With HSE06, we obtain for the (100) FePd$_{6}$Zn$_{5}$ surface [No. 12] (19.6 Å film) an electron work function of 4.58 eV.

With PBEsol, we obtain for the (11-20) AgBa$_{2}$Cu surface [No. 160] (9.2 Å film) an electron work function of 2.64 eV.

Calculations on the (110) RuTaTiW surface [No. 99] (4.4 Å film) with PBEsol yield an electron work function of 4.59 eV.

With LDA, we obtain for a 2D sheet of GaIY [No. 164] (2 layers) an electron work function of 4.39 eV.

With PBEsol, we obtain for the (001) As$_{2}$MgNi$_{4}$ surface [No. 136] (7.3 Å film) an electron work function of 4.74 eV.

With PBEsol, we obtain for the (100) Co$_{5}$Ta$_{4}$ surface [No. 139] (16.0 Å film) an electron work function of 4.12 eV.

With r²SCAN+rVV10, we obtain for the (100) Ir$_{2}$La$_{2}$Ni surface [No. 71] (8.5 Å film) an electron work function of 2.79 eV.

With r2SCAN, we obtain for the (001) AgCu$_{4}$ surface [No. 12] (8.2 Å film) an electron work function of 4.35 eV.